{"formula": "Sn2GeSi", "sg": "I212121, No. 24", "case": "substitutional Sb on the Sn site (next to 2 Ge and 2 Sn), 1 out of 16", "xc": "DFT (LDA)", "remark": "doubtful", "energy of substitution [eV]": 0.4}
{"formula": "Y2Se2Te", "sg": "Immm, No. 71", "case": "(010) facet, 8.4 Å thick", "xc": "HSE12", "computed band gap [eV]": 2.7}
{"formula": "Li8Ca2AsP3", "sg": "Pm, No. 6", "xc": "DFT-PBEsol", "cell volume per atom [Å³ per atom]": 17}
{"formula": "Al3As2Sb", "sg": "Pm, No. 6", "case": "neutral vacant Sb site (site 1 of 2), supercell size: 48 atoms, reference: pure elements", "xc": "PET-OMat-S+D3(BJ) (machine-learned potential)", "defect formation enthalpy ΔHf [eV]": 2.8}
{"formula": "Nb4BaO6", "sg": "P4/mmm, No. 123", "xc": "optB86b-vdW", "computed band gap [eV]": 0.0}
{"formula": "SnTe5", "case": "(100) film, about 11 Å thick, with Se for the outermost Te", "xc": "DFT (r2SCAN)", "work function [eV]": 5.8}
{"formula": "NiHg4", "sg": "Im-3m", "case": "neutral N interstitial, 25-atom cell", "xc": "DFT (LDA)", "near-Fermi-level density of states (DOS, window half-width ≈ 0.4 eV) [states/eV per atom]": 0.348}
{"formula": "B4PN3", "sg": "Imm2, No. 44", "xc": "rev-vdW-DF2", "hole effective mass (harmonic mean over directions) [mₑ]": 0.771, "frequency of the highest optical mode at Γ in the computed cell [cm^-1]": 1271}
{"formula": "Pb5Sn2S5Se2", "sg": "Cm", "case": "Ga substituting for Pb (site 1 of 5), 1 in 15", "xc": "DFT (r2SCAN)", "computed energy of the lowest unoccupied state relative to the highest occupied state [eV]": 0.000}
{"formula": "TiCo2NiSi2", "sg": "P21/m", "xc": "MACE-MPA-0 (machine-learned potential)", "softest optical mode frequency at q = 0 (negative if unstable) [cm^-1]": 101.2}
{"formula": "TlBeBr3", "sg": "C2/m, No. 12", "case": "(001) facet, 5.4 Å thick", "xc": "hybrid DFT (HSE06)", "average nearest-neighbor distance [Å]": 2.372, "z_max − z_min of the slab's atomic positions [Å]": 2.626, "minimum nearest-neighbour distance [Å]": 2.135}
{"formula": "SnTi3C", "sg": "Pm-3m, No. 221", "xc": "DFT (r2SCAN)", "near-Fermi-level density of states (DOS, window half-width ≈ 0.4 eV) [states/eV per atom]": 1.116, "G_VRH [GPa]": 23.15, "polycrystalline Young's modulus (Hill) [GPa]": 66.25, "C11 [GPa]": 179.4, "C12 [GPa]": 148.9, "C44 [GPa]": 30.68}